DFT results

B2O3 (P1) was studied in hybrid DFT (HSE06), where its calculated band gap equals 7.76 eV. As measured, B2O3 (amorphous) has an optical gap of 7.2 eV (UV absorption edge). Within r²SCAN+D4, Li1 S2 Sb1 (R-3, #148) is found to have an E_f of -0.78 eV per atom. Within hybrid DFT (HSE06), Al1 Li1 P4 Si2 (I-4, #82) is found to have a calculated min. direct gap of 1.94 eV. Li₄Au intermetallic (I4/m, #87) was studied in r²SCAN+rVV10, where its volumetric mass density equals 4.73 g cm⁻³, its formation energy ΔEcp relative to the most competing phases equals 7 meV per atom, its cohesive energy per atom equals 2.34 eV per atom and its DOS at the Fermi level equals 0.34 per eV per atom. Within r²SCAN+rVV10, a (0001)-oriented surface of As1 Ga1 Te1 Zn1 (P-3m1, #164) is found to have a work function of 5.85 eV. Ti₉Nb₉Zn₁₇Ga₃₇ intermetallic (C2, #5) (no spin) was studied in DFT (r2SCAN), where its volumetric mass density equals 7.53 g cm⁻³, its cohesive energy per atom equals 3.53 eV per atom and its DOS at the Fermi level equals 0.235 per eV per atom. A (0001)-oriented surface of iron boride (FeB) (R-3m, #166) (slab: large) was studied in DFT (r2SCAN), where its H adsorption energy (r2SCAN) equals -0.43 eV. Within DFT (r2SCAN), Ir3B (P63/mmc) is found to have an E_f of -0.08 eV per atom.